First-principles data

C4Se6 (P21/c, #14) by rVV10 (remark: doubtful) => m_e* 1.36 m_e
Pb2HFBr2 (P-4m2) by MS2 => m_e* 0.36 m_e
SrPdBi2O6 (R3) by vdW-DF2 => m_e* 1.44 m_e
Pb6SiSe8 (F-43m, #216) by DFT-PBEsol => m_e* 0.37 m_e